First-principles data

Mo2AuBiO8 in C2/m
functional: r2SCAN+rVV10
net magnetic moment μ: 0.00 μ_B/atom

CrNi2Te3 in P3m1
functional: r2SCAN+rVV10
average volume per atom: 22.0 Å³ per atom

Mg3RuO6 in R3
functional: r²SCAN
mass density: 4.34 g cm⁻³
formation energy ΔE_cp relative to the most competing phases: 51 meV per atom
cohesive energy: 4.97 eV/atom
D(E_F): 0.35 per eV per atom

Cd2MgSe2S in Cmc21, C_{i}
functional: r2SCAN+rVV10
binding energy of a single interstitial C atom: -4.94 eV
ΔV on adding one C atom: 7.6 Å^3
change in total cell magnetisation on addition of one carbon atom: 2 μ_B

Bi4CrSi5O18 in Pm
functional: HSE
average volume per atom: 14.3 Å³ per atom

YZnAsO in P4/nmm, (103) surface
functional: r2SCAN+rVV10
remark: may be polar
E_surf: 1.12 J/m²

Chevrel-phase Mo6TlSe8
functional: r²SCAN
average volume per atom: 22.2 Å³ per atom

SnKO2 in P-1
functional: r2SCAN+rVV10
modulus of elasticity in shear: 23 GPa
modulus of elasticity: 58 GPa

LaAu4Zn2 in I4/mmm
functional: r²SCAN
average volume per atom: 19.0 Å³ per atom

As2TeSe2 in P21/c
functional: r²SCAN
average volume per atom: 29.6 Å³ per atom

Zn4KAs2P in P4/mmm
functional: HSE
computed direct gap E_g^dir: 0.68 eV
computed band gap in the presence of spin-orbit coupling: 0.60 eV

NiHfGe in Pnma
functional: the RPA on two polymorphs (on r2SCAN's orbitals)
RPA energy relative to the other polymorph: 20 meV per atom

CoLaO3 in Pnma
functional: r²SCAN
mass density: 7.40 g cm⁻³
measured: CoLaO3 (R-3c): density = 7280 kg/m³ (298 K, from lattice constants)

LiNi2O4 in Imma
functional: r2SCAN+U+rVV10
net magnetic moment μ: 0.14 μ_B/atom

SnHf3O8 in I-42m
functional: r²SCAN
average volume per atom: 11.2 Å³ per atom

PbSnS3 in Pnma
functional: r2SCAN+rVV10
mass density: 5.90 g cm⁻³
cohesive energy: 3.73 eV/atom
measured: density = 5.96 g/cm³ (orthorhombic)

GaAgTeSe in Cc
functional: r2SCAN+rVV10
mass density: 5.86 g cm⁻³
formation energy ΔE_cp relative to the most competing phases: 12 meV per atom
cohesive energy: 3.25 eV/atom

Cd2GeTe4 in I-4
functional: r²SCAN
average volume per atom: 33.8 Å³ per atom

SrGeSe2 in P21/c
functional: HSE
computed direct gap E_g^dir: 1.98 eV
computed band gap in the presence of spin-orbit coupling: 1.97 eV

Rb5NdO4 in Pbca
functional: HSE
remark: 4f levels left out
computed E_gap: 2.99 eV

TaSc5N6 in C2/m
functional: r²SCAN
ΔH_f: -2.08 eV/atom

MgIn2N2 in R-3m
functional: r2SCAN+rVV10
modulus of elasticity in shear: 65 GPa
modulus of elasticity: 164 GPa

PbFCl-type BaBrF, spin-unpolarized
functional: r2SCAN+rVV10
mass density: 5.23 g cm⁻³
cohesive energy: 4.99 eV/atom
measured: BaBrF (P4/nmm): density = 4.96 g/cm³ (291 K)

Bi2Si2O7 in C2/m, (20-1)-oriented surface
functional: r²SCAN
E_surf: 0.71 J/m²

ULaO4 in R-3m
functional: r²SCAN
net magnetic moment μ: 0.00 μ_B/atom

Ge5As2Te8 in P-3m1
functional: r2SCAN+D4
energy cost of exfoliation per unit area (ΔE_exf): 17.9 meV/Å²
exfoliation energy without dispersion correction: 5.8 meV/Å²

Sr2Sb in I4/mmm
functional: r2SCAN+rVV10
elongation of the Wulff shape: 1.09
equilibrium crystal shape (ECS) flatness: 1
fraction of the Wulff shape covered by the predominant {hkl} family: 28 %
area-weighted mean surface energy from the Wulff construction: 0.59 J/m²
formation energy of a 5 nm nanoparticle: -0.882 eV/atom
Wadell sphericity of the Wulff polyhedron: 0.93

Al11Sc12BiN24 in Pm
functional: HSE
ΔH_f: -1.47 eV/atom

Ca4Zr4Ge7O24(CO4) in P1
functional: r²SCAN
net magnetic moment μ: 0.00 μ_B/atom

Sn2Ni3Sb in Cmcm
functional: r²SCAN
average volume per atom: 17.0 Å³ per atom

VCu2KSe4 in Ama2
functional: HSE
computed direct gap E_g^dir: 1.75 eV
computed band gap in the presence of spin-orbit coupling: 1.70 eV

ordered Hg0.25Zn0.75Te in Pmn21
functional: a fit to the RPA's screening (on r2SCAN's bands)
inverse screening length: 1.16 Å⁻¹